Calculated properties

Crystal & Case & Functional & Remark & Hill bulk modulus [GPa] & Hill shear modulus [GPa] \\
\hline
polar orthorhombic (Pca21) HfO2 with N on 3.12% of the anion sites and F on 3.12% of the anion sites & Hf32O60N2F2 cell at its equilibrium lattice parameters & PBEsol & not checked against measurements & 222 & 111 \\
Nd-doped polar orthorhombic ZrO2 (Pca2₁) with Nd on 6.25% of cation sites and charge-compensating vacancies on 1.56% of O sites & σ = 0, single SQS configuration, Zr30Nd2O63 & r²SCAN+rVV10 & not checked against measurements & 198 & 98 \\
polar orthorhombic (Pca21) ZrO2 with Gd on 12.5% of the cation sites and Nb on 12.5% of the cation sites & σ = 0, single SQS configuration, Zr24Gd4Nb4O64 & r²SCAN+rVV10 & not checked against measurements; uncertain, as one strain is very soft & 178 & 96 \\
orthorhombic Pca2_1 HfO2:La (6.25% of cation sites) with compensating vacancies on 1.56% and additional uncompensated vacancies on 3.12% of the O sites & σ = 0, single SQS configuration, Hf30La2O61 & r2SCAN & not checked against measurements & 197 & 102 \\
polar Pca2₁ HfO2 with cation-site V and anion-site N fractions of 3.12% and 1.56% respectively & σ = 0, single SQS configuration, Hf31VO63N & r2SCAN & not checked against measurements & 204 & 112 \\
P42/nmc-phase ZrO2 with 3.12% Al and 3.12% Ga cation substitution, compensated by vacancies on 1.56% of the O sites & σ = 0, single SQS configuration, Zr30AlGaO63 & r²SCAN+rVV10 & not checked against measurements & 183 & 61 \\
polar Pca2₁ ZrO2 with cation-site Al and anion-site F fractions of 12.5% and 6.25% respectively & σ = 0, single SQS configuration, Zr28Al4O60F4 & r2SCAN & not checked against measurements; the polar phase is strongly distorted; a more distorted form of the stress-free polar phase is lower; uncertain, as one strain is very soft & 161 & 57 \\
Cr-doped polar orthorhombic Hf0.5Zr0.5O2 (Pca2₁) with Cr on 6.25% of cation sites and charge-compensating vacancies on 1.56% of O sites & σ = 0, single SQS configuration, Hf15Zr15Cr2O63 & HSE06 & not checked against measurements & 197 & 102 \\
monoclinic (P21/c) ZrO2 with Ga on 3.12% of the cation sites and F on 1.56% of the anion sites & stress-free, one quasi-random Zr31GaO63F cell & r²SCAN+rVV10 & not checked against measurements & 173 & 87 \\
P42/nmc-phase Hf0.5Zr0.5O2 with 12.5% Gd and 6.25% Ge cation substitution, compensated by vacancies on 3.12% of the O sites & σ = 0, single SQS configuration, Hf13Zr13Gd4Ge2O62 & r²SCAN+rVV10 & not checked against measurements; the tetragonal cell is distorted, and is tetragonal only on average & 166 & 47 \\
orthorhombic Pca2_1 ZrO2 doped with Sn on 3.12% of the cation sites, with uncompensated vacancies on 3.12% of the O sites & σ = 0, single SQS configuration, Zr31SnO62 & HSE06 & not checked against measurements & 188 & 99 \\
polar orthorhombic (Pca21) HfO2 with La on 6.25% of the cation sites and Nb on 6.25% of the cation sites & σ = 0, single SQS configuration, Hf28La2Nb2O64 & r²SCAN+rVV10 & not checked against measurements & 212 & 110 \\
polar orthorhombic (Pca21) HfO2 with Cd on 3.12% of the cation sites and compensating vacancies on 1.56% of the O sites & stress-free, one quasi-random Hf31CdO63 cell & PBEsol & not checked against measurements & 214 & 105 \\
orthorhombic Pca2_1 ZrO2 doped with Si on 6.25% of the cation sites, with uncompensated vacancies on 1.56% of the O sites & σ = 0, single SQS configuration, Zr30Si2O63 & r²SCAN+rVV10 & not checked against measurements & 195 & 88 \\
monoclinic (P21/c) ZrO2 with Nb on 6.25% of cation sites and N on 3.12% of anion sites & σ = 0, single SQS configuration, Zr30Nb2O62N2 & r²SCAN+rVV10 & not checked against measurements & 180 & 93 \\
Sn-doped t-HfO2 (P42/nmc) with 6.25% cation substitution and 1.56% of O sites vacant, the vacancies left uncompensated & σ = 0, single SQS configuration, Hf30Sn2O63 & r²SCAN+rVV10 & not checked against measurements; the tetragonal cell is distorted, and is tetragonal only on average & 205 & 59 \\